Calculated properties

We ran LC-ωPBE-D3(BJ)/SMD//B3LYP-D4 on the aqueous cleavage of the Si-Si bond of SiH(OSiH3)(SiH3)-SiH3 (a cluster model of silicon's native oxide) by water (helped by NH3) (3 further explicit waters, etchant at 1 mol/L, an alternative to the lowest path found, associative path) (remark: this method missed its lab check) and found that its ΔG‡(25 °C, largest rise from reactants or any earlier minimum) is 71.6 kJ mol⁻¹.
When the aqueous cleavage of the Hf-O bond of Hf(OH)3-OHf(OH)3 (a cluster model of HfO2) by H3PO4 (2 further explicit waters, etchant at 1 mol/L, a path on which the metal first binds the new group) is calculated with ωB97M-V/C-PCM//B3LYP-D4 (remark: this method missed its lab check; the metal has fewer neighbors than in many solids, so may react far more easily than its film; the metal may hold too few waters; ωB97M-V's barriers on metals are below measured ones; forms with a further bridge, which can be much lower, were left out), the ΔG‡(25 °C, largest rise from reactants or any earlier minimum) is 56.0 kJ mol⁻¹ and the log10(k_Eyring/s⁻¹) per bond at 25 °C with 1 mol/L etchant is 3.0.
We ran PBE0-D3(BJ)/SMD//B3LYP-D4 on the hydrolytic breaking of the Si-Si bond by aqueous acid (H3O⁺) in silicon modeled as the cluster Si(SiH3)3-SiH3 (3 further explicit waters, etchant at 1 mol/L, an alternative to the lowest path found, direct path with no adduct) (remark: this method missed its lab check; probably too high, as the hydronium must stay beside the bond) and found that its ΔG‡(25 °C, largest rise from reactants or any earlier minimum) is 215.6 kJ mol⁻¹.
When the rupture of the Si–N linkage upon HF2⁻ attack on Si(NH2)2(OH)–NHSiH3 (a molecular model of silicon nitride) in aqueous media (6 further explicit waters, etchant at 1 mol/L, associative path) is calculated with LC-ωPBE-D3(BJ)/SMD//B3LYP-D4 (remark: this method missed its lab check; probably overstates the barrier, as another protonated group would leave first; a lower path may exist; ωB97M-V's Si-N barriers are far below those from measured etch rates), the ΔG‡(25 °C, largest rise from reactants or any earlier minimum) is 62.1 kJ mol⁻¹ and the log10(k_Eyring/s⁻¹) per bond at 25 °C with 1 mol/L etchant is 1.9.
We ran DLPNO-CCSD(T)/CBS//B3LYP-D4 plus ωB97M-V/SMD solvation on HF2⁻-induced Si–C bond scission in Si(OH)3–CH3 (low-k OSG cluster model) in aqueous solution (4 further explicit waters, etchant at 1 mol/L, an alternative to the lowest path found, direct path with no adduct) (remark: this method missed its lab check) and found that its ΔG‡(25 °C, largest rise from reactants or any earlier minimum) is 165.6 kJ mol⁻¹.
We ran PBE0-D3(BJ)/SMD//B3LYP-D4 on the aqueous cleavage of the Si-O bond of Si(OH)3-OSO2OH (a cluster model of SiO2 in sulfuric acid) by OH⁻ with N(CH3)4⁺ (3 further explicit waters, etchant at 1 mol/L, its parts already together, associative path) (remark: this method missed its lab check; rough, as its top isn't a saddle) and found that its ΔG‡(25 °C, largest rise from reactants or any earlier minimum) is 45.4 kJ mol⁻¹ and its log10 of the reaction rate per bond in 1/s from the Eyring equation at 25 °C with the preassociated etchant complex at 1 M is 4.8.
We ran ωB97M-V/C-PCM//B3LYP-D4 on the aqueous cleavage of the Ge-O bond of GeH(GeH3)2-OH (a cluster model of germanium) by OH⁻ (3 further explicit waters, etchant at 1 mol/L, associative path) (remark: this method missed its lab check) and found that its ΔG‡(25 °C, largest rise from reactants or any earlier minimum) is 34.0 kJ mol⁻¹ and its log10(k_Eyring/s⁻¹) per bond at 25 °C with 1 mol/L etchant is 6.8.
We ran DLPNO-CCSD(T)/CBS//B3LYP-D4 plus ωB97M-V/SMD solvation on the oxidation of the Ge–Si bond in the SiGe cluster model GeH2F-SiH3 by H2O2 in aqueous solution (3 further explicit waters, etchant at 1 mol/L, multistep oxidation) (remark: this method missed its lab check; ωB97M-V's barriers for Ge and SiGe are far above those from measured etch rates) and found that its ΔG‡(25 °C, largest rise from reactants or any earlier minimum) is 116.2 kJ mol⁻¹ and its log10(k_Eyring/s⁻¹) per bond at 25 °C with 1 mol/L etchant is -7.6.
When the aqueous cleavage of the Si-Si bond of SiH3-SiH3 (a cluster model of silicon) by HF2⁻ (6 further explicit waters, etchant at 1 mol/L, an alternative to the lowest path found, associative path) is calculated with PBE0-D3(BJ)/SMD//B3LYP-D4 (remark: this method missed its lab check), the ΔG‡(25 °C, largest rise from reactants or any earlier minimum) is 106.1 kJ mol⁻¹.
When the aqueous cleavage of the Si-O bond of Si(OSiH3)2(O⁻)-OSiH3 (a cluster model of SiO2 in an alkali) by HF2⁻ (3 further explicit waters, etchant at 1 mol/L, associative path) is calculated with ωB97M-V/SMD//B3LYP-D4 (remark: this method missed its lab check; continuum solvation is poor at so high a charge), the ΔG‡(25 °C, largest rise from reactants or any earlier minimum) is 51.1 kJ mol⁻¹, the log10(k_Eyring/s⁻¹) per bond at 25 °C with 1 mol/L etchant is 3.8 and the log_10 of the second-order transition-state theory rate constant per bond in M⁻¹ s⁻¹ (25 °C, dilute limit) is 5.3.
We ran PBE0-D3(BJ)/SMD//B3LYP-D4 on the aqueous cleavage of the Ge-O bond of Ge(OH)F2-OSiH3 (a cluster model of SiGe's oxide) by F⁻ (3 further explicit waters, etchant at 1 mol/L, a second alternative to the lowest path found, associative path) (remark: this method missed its lab check) and found that its ΔG‡(25 °C, largest rise from reactants or any earlier minimum) is 35.6 kJ mol⁻¹.
When the aqueous scission of the silicon–germanium bond in SiH2(OH)-GeH3 (a molecular model for SiGe) by HF in the presence of H3O⁺ (3 further explicit waters, etchant at 1 mol/L, its parts already together, associative path) is calculated with LC-ωPBE-D3(BJ)/SMD//B3LYP-D4 (remark: this method missed its lab check; ωB97M-V's barriers for Ge and SiGe are far above those from measured etch rates), the ΔG‡(25 °C, largest rise from reactants or any earlier minimum) is 103.6 kJ mol⁻¹ and the log10 of the reaction rate per bond in 1/s from the Eyring equation at 25 °C with the preassociated etchant complex at 1 M is -5.3.
When the aqueous cleavage of the B-O bond of B(OH)F-OSi(OH)3 (a cluster model of borosilicate glass) by HF with H3PO4 (3 further explicit waters, etchant at 1 mol/L, its parts already together, associative path) is calculated with PBE0-D3(BJ)/SMD//B3LYP-D4 (remark: this method missed its lab check; rough, as its top isn't a saddle), the ΔG‡(25 °C, largest rise from reactants or any earlier minimum) is 48.5 kJ mol⁻¹ and the log10 of the reaction rate per bond in 1/s from the Eyring equation at 25 °C with the preassociated etchant complex at 1 M is 4.3.
When the aqueous cleavage of the Si-O bond of Si(OH)2-O in the ring Si(OH)2O(SiH2O)3 (a cluster model of SiO2) by HF with H3PO4 (3 further explicit waters, etchant at 1 mol/L, its parts already together, associative path) is calculated with ωB97M-V/SMD//B3LYP-D4 (remark: this method missed its lab check), the ΔG‡(25 °C, largest rise from reactants or any earlier minimum) is 56.3 kJ mol⁻¹ and the log10 of the reaction rate per bond in 1/s from the Eyring equation at 25 °C with the preassociated etchant complex at 1 M is 2.9.
When the NH3-assisted H2O2 oxidation of the Si-Si bond of the Si model cluster SiH2(SiH3)-SiH3 in aqueous solution (3 further explicit waters, etchant at 1 mol/L, its parts already together, an alternative to the lowest path found, multistep oxidation) is calculated with r2SCAN-D4/SMD//B3LYP-D4 (remark: this method missed its lab check; rough, as a constrained structure stands in for a saddle), the ΔG‡(25 °C, largest rise from reactants or any earlier minimum) is 49.4 kJ mol⁻¹.
When aqueous HF-assisted peracetic acid oxidation of the Si-Si bond of SiH2(OH)-SiH3, a cluster model for silicon (3 further explicit waters, etchant at 1 mol/L, its parts already together, multistep oxidation) is calculated with ωB97M-V/SMD//B3LYP-D4 (remark: this method missed its lab check), the ΔG‡(25 °C, largest rise from reactants or any earlier minimum) is 85.7 kJ mol⁻¹ and the log10 of the reaction rate per bond in 1/s from the Eyring equation at 25 °C with the preassociated etchant complex at 1 M is -2.2.
When the aqueous HO2⁻ etching step that cleaves the Si-O bond of Si(CH3)(OH)2-OSi(OH)3 (low-k organosilicate cluster model) while keeping the O-O bond of HO2⁻ (3 further explicit waters, etchant at 1 mol/L, associative path) is calculated with ωB97M-V/C-PCM//B3LYP-D4 (remark: this method missed its lab check), the ΔG‡(25 °C, largest rise from reactants or any earlier minimum) is 73.1 kJ mol⁻¹ and the log10(k_Eyring/s⁻¹) per bond at 25 °C with 1 mol/L etchant is 0.0.
We ran PBE0-D3(BJ)/SMD//B3LYP-D4 on the aqueous cleavage of the Si-As bond of SiH2(OH)-AsH2 (a cluster model of arsenic-doped silicon) by HF2⁻ with NH4⁺ (3 further explicit waters, etchant at 1 mol/L, its parts already together, associative path) (remark: this method missed its lab check) and found that its ΔG‡(25 °C, largest rise from reactants or any earlier minimum) is 50.2 kJ mol⁻¹ and its log10 of the reaction rate per bond in 1/s from the Eyring equation at 25 °C with the preassociated etchant complex at 1 M is 4.0.
When H3PO4-mediated aqueous Si-O bond scission in Si(OH)3-OSi(CH3)3, modelling a silylated oxide or a low-k film (3 further explicit waters, etchant at 1 mol/L, associative path) is calculated with r2SCAN-D4/SMD//B3LYP-D4 (remark: this method missed its lab check), the ΔG‡(25 °C, largest rise from reactants or any earlier minimum) is 69.4 kJ mol⁻¹ and the log10(k_Eyring/s⁻¹) per bond at 25 °C with 1 mol/L etchant is 0.6.
When the aqueous cleavage of the Si-Si bond of SiHF-Si on an edge of a ten-atom cage cut from silicon and capped with H, as on a (100) face (a cluster model of silicon) by acid hydrolysis with H3O⁺ (3 further explicit waters, etchant at 1 mol/L, associative path) is calculated with ωB97M-V/SMD//B3LYP-D4 (remark: this method missed its lab check; probably too high, as the hydronium must stay beside the bond), the ΔG‡(25 °C, largest rise from reactants or any earlier minimum) is 147.3 kJ mol⁻¹, the log10(k_Eyring/s⁻¹) per bond at 25 °C with 1 mol/L etchant is -13.0 and the log_10 of the second-order transition-state theory rate constant per bond in M⁻¹ s⁻¹ (25 °C, dilute limit) is -13.0.
When water-induced Mo–O bond scission in aqueous MoO2(OH)-OMoO2OH (a molecular model of MoO3) (2 further explicit waters, in pure water, hydrolysis) is calculated with ωB97M-V/C-PCM//B3LYP-D4 (remark: this method missed its lab check; the metal has fewer neighbors than in many solids, so may react far more easily than its film; the metal may hold too few waters; ωB97M-V's barriers on metals are below measured ones; forms with a further bridge, which can be much lower, were left out), the ΔG‡(25 °C, largest rise from reactants or any earlier minimum) is 39.5 kJ mol⁻¹ and the log10 k (Eyring, per bond, k in s⁻¹, 25 °C, pure water) is 5.9.
When the hydrolytic breaking of the Si-Si bond by aqueous acid (H3O⁺) in silicon modeled as the cluster SiH2(OH)-SiH3 (3 further explicit waters, etchant at 1 mol/L, an alternative to the lowest path found, associative path) is calculated with r2SCAN-D4/SMD//B3LYP-D4 (remark: this method missed its lab check; probably too high, as the hydronium must stay beside the bond), the ΔG‡(25 °C, largest rise from reactants or any earlier minimum) is 151.6 kJ mol⁻¹.
We ran LC-ωPBE-D3(BJ)/SMD//B3LYP-D4 on the rupture of the Si–N linkage upon H2F3⁻ attack on Si(NHSiH3)2(NH2)–NH2 (a molecular model of silicon nitride) in aqueous media (3 further explicit waters, etchant at 1 mol/L, a second alternative to the lowest path found, associative path) (remark: this method missed its lab check; ωB97M-V's Si-N barriers are far below those from measured etch rates) and found that its ΔG‡(25 °C, largest rise from reactants or any earlier minimum) is 39.7 kJ mol⁻¹.
When the aqueous cleavage of the Sn-O bond of Sn(OH)3-OSn(OH)2CH3 (a cluster model of a tin-oxo resist) by F⁻ (3 further explicit waters, etchant at 1 mol/L, an alternative to the lowest path found, a path on which the metal first binds the new group) is calculated with ωB97M-V/SMD//B3LYP-D4 (remark: this method missed its lab check; the metal has fewer neighbors than in many solids, so may react far more easily than its film; the metal may hold too few waters; ωB97M-V's barriers on metals are below measured ones; forms with a further bridge, which can be much lower, were left out), the ΔG‡(25 °C, largest rise from reactants or any earlier minimum) is 53.7 kJ mol⁻¹.